DFT results

- MnGeO₄ (No. 51): DFT-r2SCAN stabilisation energy of spiral magnetic order with respect to the lowest-energy collinear order 2.9 meV per magnetic atom, spin-spiral rotation angle per unit length 285 ° per nm, spin-spiral period 13 Å, spin-spiral turn angle between the closest neighbors that turn, measured from collinear alignment 82 °
- Co₇Pt₆ (No. 166): DFT-r2SCAN stabilisation energy of spiral magnetic order with respect to the lowest-energy collinear order 0.0 meV per magnetic atom, spin-spiral turn angle between the closest neighbors that turn, measured from collinear alignment 0.00 °, spin-spiral rotation angle per unit length 0 ° per nm
- Cu3(SeO3)2F2 (C2/m): r²SCAN+U+rVV10 stabilisation energy of spiral magnetic order with respect to the lowest-energy collinear order 0.0 meV per magnetic atom, share of the cost of twisting the spins removed by exchange frustration 45 %, spin-spiral turn angle between the closest neighbors that turn, measured from collinear alignment 0.00 °, spin-spiral rotation angle per unit length 0 ° per nm
- CoRu₅ (No. 187): DFT-r2SCAN stabilisation energy of spiral magnetic order with respect to the lowest-energy collinear order 0.0 meV per magnetic atom, spin-spiral rotation angle per unit length 0 ° per nm, spin-spiral turn angle between the closest neighbors that turn, measured from collinear alignment 0.00 °
- Co₇Ir (No. 225): DFT-r2SCAN stabilisation energy of spiral magnetic order with respect to the lowest-energy collinear order 0.0 meV per magnetic atom, share of the cost of twisting the spins removed by exchange frustration 20 %, spin-spiral turn angle between the closest neighbors that turn, measured from collinear alignment 0.00 °, spin-spiral rotation angle per unit length 0 ° per nm
- Rb₇Li₅Cd₃Mn₂Fe₂Se₁₄ (No. 5): r²SCAN+rVV10 stabilisation energy of spiral magnetic order with respect to the lowest-energy collinear order 0.0 meV per magnetic atom, spin-spiral turn angle between the closest neighbors that turn, measured from collinear alignment 0.00 °, spin-spiral rotation angle per unit length 0 ° per nm
- CuV4O11 (Cm): r²SCAN+U stabilisation energy of spiral magnetic order with respect to the lowest-energy collinear order 0.0 meV per magnetic atom, spin-spiral turn angle between the closest neighbors that turn, measured from collinear alignment 0.00 °, spin-spiral rotation angle per unit length 0 ° per nm
- Cu₄Cd₄MnFe₃Sn₄O₂₀ (No. 25): r²SCAN+U stabilisation energy of spiral magnetic order with respect to the lowest-energy collinear order 4.3 meV per magnetic atom, spin-spiral turn angle between the closest neighbors that turn, measured from collinear alignment 74 °
- Mo₂Fe₃Si (No. 212): DFT-r2SCAN stabilisation energy of spiral magnetic order with respect to the lowest-energy collinear order 0.0 meV per magnetic atom, spin-spiral rotation angle per unit length 0 ° per nm, spin-spiral turn angle between the closest neighbors that turn, measured from collinear alignment 0.00 °, share of the cost of twisting the spins removed by exchange frustration 15 %
- Cu₃FeSc₄O₉ (No. 187): r²SCAN+U stabilisation energy of spiral magnetic order with respect to the lowest-energy collinear order 15.7 meV per magnetic atom, spin-spiral rotation angle per unit length 739 ° per nm, spin-spiral period 5 Å, spin-spiral turn angle between the closest neighbors that turn, measured from collinear alignment 60 °
- ZnCoO2 (P3m1): r²SCAN+U stabilisation energy of spiral magnetic order with respect to the lowest-energy collinear order 2.2 meV per magnetic atom, spin-spiral period 5 Å, spin-spiral rotation angle per unit length 740 ° per nm
- K₂Ba₄Hf₄RuOsO₁₈ (No. 10): DFT-r2SCAN stabilisation energy of spiral magnetic order with respect to the lowest-energy collinear order 4.5 meV per magnetic atom, spin-spiral rotation angle per unit length 186 ° per nm, spin-spiral period 19 Å, spin-spiral turn angle between the closest neighbors that turn, measured from collinear alignment 72 °
- Cu₃Co₉O₁₆ (No. 8): r²SCAN+U stabilisation energy of spiral magnetic order with respect to the lowest-energy collinear order 1.2 meV per magnetic atom, spin-spiral rotation angle per unit length 269 ° per nm, spin-spiral period 13 Å
- BiIn₂Te₄ (No. 87): r²SCAN+rVV10 stabilisation energy of spiral magnetic order with respect to the lowest-energy collinear order 0.0 meV per magnetic atom, spin-spiral turn angle between the closest neighbors that turn, measured from collinear alignment 0.00 °, spin-spiral rotation angle per unit length 0 ° per nm
- ErMnSi (No. 62): DFT-r2SCAN stabilisation energy of spiral magnetic order with respect to the lowest-energy collinear order 0.0 meV per magnetic atom, spin-spiral rotation angle per unit length 0 ° per nm, spin-spiral turn angle between the closest neighbors that turn, measured from collinear alignment 0.00 °
- Cu2FeRh3O7 (R3m): r²SCAN+U stabilisation energy of spiral magnetic order with respect to the lowest-energy collinear order 16.8 meV per magnetic atom, spin-spiral rotation angle per unit length 384 ° per nm, spin-spiral period 9 Å, spin-spiral turn angle between the closest neighbors that turn, measured from collinear alignment 61 °